First-principles data

According to r²SCAN on geometries relaxed in each spin, gaseous Cr(C8H13O3)3 (C8H13O3 has SMILES CC([O-])=CC(=O)OC(C)(C)C) (from the crystal with space group P21/c, 4 formula units per primitive cell, hypothetical packing copied from the Fe analogue) has an energy of the S = 1/2 state relative to the S = 3/2 state of 109 kJ/mol.